First-principles data

compound & symmetry & method & result \\
\hline
Pt$_{9}$ScTi$_{2}$ & P4/mmm & DFT (r2SCAN) & quadrupole coupling size (Ti) 1.39 MHz; highest NQR line (Ti) 0.298 MHz \\
Cl$_{9}$CsRb$_{2}$Sb$_{2}$ & P-3m1 & r²SCAN+rVV10 & quadrupole coupling size (Rb) 0.666 MHz; highest NQR line (Rb) 0.333 MHz; field gradient Vzz (Sb) -5.47 ×10²¹ V/m²; field gradient's asymmetry (Sb) 0.00; quadrupole coupling size (Sb) 71.8 MHz; highest NQR line (Sb) 21.5 MHz \\
VNiPt2 & I4/mmm & DFT (r2SCAN) & quadrupole coupling size (Ni) 14.3 MHz; highest NQR line (Ni) 7.15 MHz \\
Ca$_{3}$CrN$_{8}$Ta$_{3}$ & R-3m & DFT (r2SCAN) & quadrupole coupling size (Cr) 3.92 MHz; highest NQR line (Cr) 1.97 MHz; field gradient Vzz (Ta) 17.3 ×10²¹ V/m²; field gradient's asymmetry (Ta) 0.54; quadrupole coupling size (Ta) 1330 MHz; highest NQR line (Ta) 276 MHz \\
La$_{3}$N$_{2}$Sb & Pmmn & DFT (r2SCAN) & quadrupole coupling size (N) 0.451 MHz; highest NQR line (N) 0.419 MHz \\
KMgRhCl6 & P312 & r²SCAN+rVV10 & quadrupole coupling size (Cl) 34.4 MHz; highest NQR line (Cl) 17.9 MHz \\
Zr2GeN & P63/mmc & DFT (r2SCAN) & quadrupole coupling size (Ge) 86.0 MHz; highest NQR line (Ge) 14.3 MHz; field gradient Vzz (N) -0.07 ×10²¹ V/m²; field gradient's asymmetry (N) 0.00; quadrupole coupling size (N) 0.036 MHz; highest NQR line (N) 0.027 MHz \\
CaLa$_{2}$NSn & P4/mmm & r²SCAN+rVV10 & quadrupole coupling size (La) 135 MHz; highest NQR line (La) 28.9 MHz; field gradient Vzz (Sn) -3.63 ×10²¹ V/m²; field gradient's asymmetry (Sn) 0.00; field gradient Vzz (N) 2.47 ×10²¹ V/m²; field gradient's asymmetry (N) 0.00 \\
As$_{2}$CaCdSr & Cmc2$_{1}$ & r²SCAN+rVV10 & quadrupole coupling size (Ca) 1.25 MHz; highest NQR line (Ca) 0.267 MHz; field gradient Vzz (Cd) 6.36 ×10²¹ V/m²; field gradient's asymmetry (Cd) 0.45 \\
BiIO$_{2}$Sr & Cmcm & DFT (r2SCAN) & quadrupole coupling size (Bi) 311 MHz; highest NQR line (Bi) 51.2 MHz; field gradient Vzz (O) 5.31 ×10²¹ V/m²; field gradient's asymmetry (O) 0.85; quadrupole coupling size (O) 3.29 MHz; highest NQR line (O) 0.892 MHz \\
Tl4SrBr6 & R-3c & r²SCAN+rVV10 & quadrupole coupling size (Br) 22.5 MHz; highest NQR line (Br) 12.2 MHz \\
BiCa$_{4}$NSe & Cmcm & r²SCAN+rVV10 & quadrupole coupling size (N) 0.841 MHz; highest NQR line (N) 0.631 MHz; field gradient Vzz (Se) -3.08 ×10²¹ V/m²; field gradient's asymmetry (Se) 0.34 \\
Bi$_{4}$CaLa$_{2}$Sc & P2/m & r²SCAN+rVV10 & quadrupole coupling size (Sc) 2.26 MHz; highest NQR line (Sc) 0.478 MHz \\
HfNi$_{2}$Ti$_{2}$ & P4/mbm & DFT (r2SCAN) & quadrupole coupling size (Ti) 12.3 MHz; highest NQR line (Ti) 2.49 MHz; field gradient Vzz (Ni) -3.51 ×10²¹ V/m²; field gradient's asymmetry (Ni) 0.97; quadrupole coupling size (Ni) 13.7 MHz; highest NQR line (Ni) 7.87 MHz \\
GaMoO$_{6}$V & P4$_{2}$nm & r²SCAN+U & quadrupole coupling size (V) 5.53 MHz; highest NQR line (V) 1.17 MHz; field gradient Vzz (Mo) -4.34 ×10²¹ V/m²; field gradient's asymmetry (Mo) 0.13; quadrupole coupling size (Mo) 2.31 MHz; highest NQR line (Mo) 0.690 MHz \\
AlLa$_{2}$Zn$_{2}$ & Cmmm & DFT (r2SCAN) & quadrupole coupling size (Zn) 15.7 MHz; highest NQR line (Zn) 4.65 MHz; field gradient Vzz (Al) 2.09 ×10²¹ V/m²; field gradient's asymmetry (Al) 0.17; quadrupole coupling size (Al) 7.42 MHz; highest NQR line (Al) 2.21 MHz \\